Simulation summary

formula & space group & method & remark & energy of formation [eV per atom] \\
\hline
LaAs$_{2}$O$_{4}$I & P4/mmm, tetragonal & DFT-PBEsol & - & -1.67 \\
Mo3S2SeTe3 & Cm & rVV10 & - & -0.49 \\
V4CP2N & P-3m1 & DFT-r2SCAN & - & -0.90 \\
LiAg & Fd$\bar{3}$m, cubic & DFT-HSE06 & doubtful: it includes the strain energy of another functional's geometry & -0.13 \\
NiPtCu$_{8}$ & P2/m, monoclinic & AM05 & - & -0.04 \\
AlVO4 & Fd-3m & DFT-HSE06 & - & -2.54 \\
ordered Na$_{1.5}$Li$_{0.5}$SnO$_{3}$ & P1, triclinic & DFT-r2SCAN & - & -1.85 \\
LuScSi$_{2}$O$_{7}$ & C2, monoclinic & MACE-MPA-0 (machine-learned potential) & - & -3.39 \\
SnAs$_{2}$Te$_{4}$ & R$\bar{3}$m, rhombohedral & DFT (LDA) & - & -0.09 \\
ScRh$_{2}$NiB & P4/mmm, tetragonal & rev-vdW-DF2 & - & -0.70 \\
Al$_{2}$Te$_{2}$S & P1, triclinic & vdW-DF-cx & doubtful: it includes the strain energy of another functional's geometry & -0.61 \\
Ba$_{2}$Se$_{3}$ & Cmc2$_{1}$, orthorhombic & SevenNet-l3i5 (machine-learned potential) & - & -1.63 \\